First-principles data

When orthorhombic CrIr<sub>5</sub> [Cmmm] is calculated with HSE12, the density of states within about 0.2 eV of the Fermi level is 0.471 states/eV per atom, the spin polarisation near the Fermi level is 32.12 % and the largest spin moment on one atom is 2.963 μB.
We ran mTASK on rhombohedral Au<sub>2</sub>SbTe [R-3m] and found that its density of states within about 0.2 eV of the Fermi level is 0.477 states/eV per atom and its mean Fermi velocity is 10.08 10⁵ m/s.
We ran HISS on trigonal PdPt<sub>2</sub>NiGe<sub>2</sub> [P3m1] and found that its density of states within about 0.2 eV of the Fermi level is 0.241 states/eV per atom.
We ran mBEEF on La2IrPd [Amm2] and found that its density of states within about 0.2 eV of the Fermi level is 0.564 states/eV per atom and its mean Fermi velocity is 5.228 10⁵ m/s.
When rhombohedral Sc<sub>3</sub>S<sub>2</sub>(0001) surface [R-3c] (film thickness 11.7 Å) is calculated with mBEEF, the density of states within about 0.2 eV of the Fermi level is 0.917 states/eV per atom.
When cubic Ag(311) surface [Fm-3m] (film thickness 15.9 Å) is calculated with TM, the density of states within about 0.2 eV of the Fermi level is 0.287 states/eV per atom.
We ran r²SCAN on a (100) film of LaRhPdSbAs (approximately 9 Å thick, indexed in the ordered unit cell, with Ni on the outermost Rh sites) and found that its density of states within about 0.2 eV of the Fermi level is 0.521 states/eV per atom.
When hexagonal MgLaPd [P-62m] is calculated with r²SCAN, the density of states within about 0.2 eV of the Fermi level is 0.701 states/eV per atom.
We ran BLYP on tetragonal TiPd<sub>4</sub>(001) surface [I4/m] (film thickness 7.7 Å) and found that its density of states within about 0.2 eV of the Fermi level is 0.792 states/eV per atom.
We ran MS1 on cubic BaSrPdAg(110) surface [F-43m] (film thickness 8.1 Å) and found that its density of states within about 0.2 eV of the Fermi level is 0.639 states/eV per atom.
We ran optB88-vdW on tetragonal CaIrNiP<sub>2</sub>(100) surface [I-4m2] (film thickness 5.9 Å) and found that its density of states within about 0.2 eV of the Fermi level is 0.584 states/eV per atom.
When tetragonal PdAu<sub>4</sub>Ag<sub>3</sub>(100) surface [I4/mmm] (film thickness 4.0 Å) is calculated with r2SCAN+SOC, the density of states within about 0.2 eV of the Fermi level is 0.251 states/eV per atom.